{"compound": "a free-standing (111) film of 4 cation layers cut from polar orthorhombic (Pca21) HfO2", "system": "polar axis c, with 1 × (F⁻ added on the positive face and O replaced by F on the negative face) per 45 Å² cell", "method": "r²SCAN+rVV10", "remark": "not checked against measurements", "mean d(M–O_4c) at the P⁺ surface [Å]": 2.17, "average net atomic charge (Bader) of oxygen with 4 cation neighbors at the polarization's positive face [e]": -1.35}